r2SCAN+rVV10 gives P21/c ZrO2 with 6.25% of the cations replaced by Al and 6.25% by Ta (epitaxially strained to the (001) plane of the polar phase at 0% biaxial strain, in its own lowest-energy orientation, single Zr28Al2Ta2O64 SQS) a density of 6.030 g cm⁻³ and an effective polar phonon wavenumber of 343 1/cm.
r2SCAN+rVV10 predicts that wurtzite GaN doped with 16.7% Y on the cation sites ((0001)-oriented film at +3% biaxial strain, single Ga40Y8N48 special quasirandom structure) has a density of 5.687 g cm⁻³, an effective polar phonon frequency (⊥ c) of 478 1/cm and an effective polar phonon frequency along c of 427 1/cm.
r2SCAN+rVV10 gives t-phase ZrO2 (space group P42/nmc) (on a (011) polar-phase template at -3% epitaxial strain, each phase in its own minimum-energy orientation) a density of 6.095 g cm⁻³ and an effective polar phonon wavenumber of 258 1/cm.
rev-vdW-DF2 predicts that solid Ru(C11H18)(cod) (C11H18 has SMILES C=C(CC(C)=C([CH2-])C)[C-](C)C) (molecular crystal, space group P21/c, 4 formula units per primitive cell) has a density of 1.528 g cm⁻³ and a unique-axis length of 11.528 Å.